[r2SCAN+rVV10] As1 Te4 Y5 (No. 166): density = 6.11 g/cm^3, energy relative to competing phases = 32 meV/atom, E_coh per atom = 5.11 eV atom⁻¹, Fermi-level density of states = 0.49 per eV per atom
[DFT-r2SCAN] Cr3AlC2 (P63/mmc): density = 5.26 g/cm^3, energy relative to competing phases = 34 meV/atom, E_coh per atom = 4.94 eV atom⁻¹, Fermi-level density of states = 0.59 per eV per atom
[DFT-r2SCAN] Cu2 La1 Zn9 (No. 141): density = 7.74 g/cm^3, energy relative to competing phases = -25 meV/atom, E_coh per atom = 2.37 eV atom⁻¹, Fermi-level density of states = 0.23 per eV per atom
[r2SCAN+U] V12O29 (C2/m): density = 3.70 g/cm^3, energy relative to competing phases = 27 meV/atom, Fermi-level density of states = 0.06 per eV per atom
[HSEsol] Be1 Cd24 Mg7 Te32 (No. 42): density = 5.42 g/cm^3, energy relative to competing phases = 7 meV/atom
[DFT-r2SCAN] Al1 Fe3 Mn4 (No. 69): density = 6.85 g/cm^3, energy relative to competing phases = 110 meV/atom, E_coh per atom = 3.80 eV atom⁻¹, Fermi-level density of states = 0.60 per eV per atom
[DFT-r2SCAN] Al31Bi (Pm-3m): density = 3.26 g/cm^3, energy relative to competing phases = 63 meV/atom, Fermi-level density of states = 0.36 per eV per atom
[DFT-r2SCAN] Ca3 Co4 Ge4 (No. 217): density = 5.58 g/cm^3, energy relative to competing phases = 19 meV/atom, E_coh per atom = 4.13 eV atom⁻¹, Fermi-level density of states = 0.52 per eV per atom